Q: What does r²SCAN give for Hf4GeC2Bi (P-6m2)?
A: The imaginary part of the interband dielectric function at 3 eV is 11 and the imaginary part of the interband dielectric function at 5 eV is 11.

Task: estimate the r²SCAN result for orthorhombic Hf2AlSi3 (Amm2).
Answer: imaginary part of the interband dielectric function at 3 eV 22 and imaginary part of the interband dielectric function at 5 eV 14

Q: What does r²SCAN give for orthorhombic Ti2IrZn5 (Pbam)?
A: The imaginary part of the interband dielectric function at 0.5 eV is 88, the imaginary part of the interband dielectric function at 0.75 eV is 56, the imaginary part of the interband dielectric function at 1 eV is 41, the imaginary part of the interband dielectric function at 1.25 eV is 34, the imaginary part of the interband dielectric function at 1.5 eV is 28 and the imaginary part of the interband dielectric function at 2 eV is 18.

Task: estimate the r²SCAN result for CaY2 (P-3m1).
Answer: imaginary part of the interband dielectric function at 3 eV 5.9 and imaginary part of the interband dielectric function at 5 eV 2.6

Task: estimate the r²SCAN result for hexagonal Y3Ir2PtSn3 (P-62m).
Answer: imaginary part of the interband dielectric function at 3 eV 17 and imaginary part of the interband dielectric function at 5 eV 9.6

Task: estimate the r²SCAN result for monoclinic Sc2Hf2N3 (C2/m).
Answer: imaginary part of the interband dielectric function at 0.5 eV 44, imaginary part of the interband dielectric function at 0.75 eV 31, imaginary part of the interband dielectric function at 1 eV 21, imaginary part of the interband dielectric function at 1.25 eV 16, imaginary part of the interband dielectric function at 1.5 eV 15 and imaginary part of the interband dielectric function at 2 eV 16

Task: estimate the r²SCAN result for orthorhombic YMg14Si (Amm2).
Answer: imaginary part of the interband dielectric function at 0.5 eV 181, imaginary part of the interband dielectric function at 0.75 eV 105, imaginary part of the interband dielectric function at 1 eV 68, imaginary part of the interband dielectric function at 1.25 eV 44, imaginary part of the interband dielectric function at 1.5 eV 30 and imaginary part of the interband dielectric function at 2 eV 17

Q: What does r²SCAN give for tetragonal Sc5RhCu4 (P4/mmm)?
A: The imaginary part of the interband dielectric function at 0.5 eV is 81, the imaginary part of the interband dielectric function at 0.75 eV is 26, the imaginary part of the interband dielectric function at 1 eV is 13, the imaginary part of the interband dielectric function at 1.25 eV is 11, the imaginary part of the interband dielectric function at 1.5 eV is 8.9 and the imaginary part of the interband dielectric function at 2 eV is 7.0.

Q: What does r²SCAN give for AcMg2In2 (I4/mmm)?
A: The imaginary part of the interband dielectric function at 3 eV is 16 and the imaginary part of the interband dielectric function at 5 eV is 3.9.

Task: estimate the r²SCAN result for trigonal Au4In3Sb3 (P3m1).
Answer: imaginary part of the interband dielectric function at 0.5 eV 157, imaginary part of the interband dielectric function at 0.75 eV 91, imaginary part of the interband dielectric function at 1 eV 65, imaginary part of the interband dielectric function at 1.25 eV 48, imaginary part of the interband dielectric function at 1.5 eV 38 and imaginary part of the interband dielectric function at 2 eV 24

Q: What does r²SCAN give for tetragonal Y2Rh4Zn2B (I4/mmm)?
A: The imaginary part of the interband dielectric function at 0.5 eV is 49, the imaginary part of the interband dielectric function at 0.75 eV is 40, the imaginary part of the interband dielectric function at 1 eV is 26, the imaginary part of the interband dielectric function at 1.25 eV is 18, the imaginary part of the interband dielectric function at 1.5 eV is 20 and the imaginary part of the interband dielectric function at 2 eV is 19.

Task: estimate the r²SCAN result for orthorhombic Ru2RhAl3 (Cmmm).
Answer: imaginary part of the interband dielectric function at 0.5 eV 40, imaginary part of the interband dielectric function at 0.75 eV 15, imaginary part of the interband dielectric function at 1 eV 9.3, imaginary part of the interband dielectric function at 1.25 eV 6.5, imaginary part of the interband dielectric function at 1.5 eV 5.5 and imaginary part of the interband dielectric function at 2 eV 6.1

Q: What does r²SCAN give for tetragonal YSc3Ir4 (P4/mmm)?
A: The imaginary part of the interband dielectric function at 3 eV is 6.8 and the imaginary part of the interband dielectric function at 5 eV is 16.

Task: estimate the r²SCAN result for TaPt3 (Pmmn).
Answer: imaginary part of the interband dielectric function at 3 eV 26 and imaginary part of the interband dielectric function at 5 eV 12

Task: estimate the r²SCAN result for hexagonal Mg3Rh2PtIn3 (P-62m).
Answer: imaginary part of the interband dielectric function at 0.5 eV 90, imaginary part of the interband dielectric function at 0.75 eV 48, imaginary part of the interband dielectric function at 1 eV 43, imaginary part of the interband dielectric function at 1.25 eV 22, imaginary part of the interband dielectric function at 1.5 eV 14 and imaginary part of the interband dielectric function at 2 eV 12

Q: What does r²SCAN give for Mg2Ni3Si Laves phase?
A: The imaginary part of the interband dielectric function at 3 eV is 9.5 and the imaginary part of the interband dielectric function at 5 eV is 7.6.